Calculated properties

Formula; Symmetry; Case; Method; Magnetization M [μB/atom]
Cs4O12V5; P-3m1, trigonal; -; DFT-r2SCAN; 0.24
titanium sesquioxide; R3m, rhombohedral; -; RPBE; 0.16
CaCrLaO4; Cmcm, orthorhombic; -; DFT-r2SCAN; 0.00
monoclinic CuMnO2; -; +0.75% uniaxial strain along [010]; DFT-PBEsol; 1.00